Mo₂PdPt₃ (Pmm2) | r²SCAN | ε_2^inter(0.5 eV) 44 | ε_2^inter(0.75 eV) 45 | ε_2^inter(1 eV) 53 | ε_2^inter(1.25 eV) 42 | ε_2^inter(1.5 eV) 35 | ε_2^inter(2 eV) 36